Simulation summary

When As replacing N (site 1 of 3) in Mg2LaTaN4 (Pmn21, orthorhombic) (sublattice concentration 1/16) is calculated with LAK (remark: doubtful: it includes the strain energy of another functional's geometry), the substitution energy is 1.80 eV.
We ran PET-OMat-S (machine-learned potential) on Sc6Ni3PtCu6 (P-6) and found that its transverse speed of sound in a polycrystal is 2.248 km/s and its elastic Debye temperature is 297.5 K.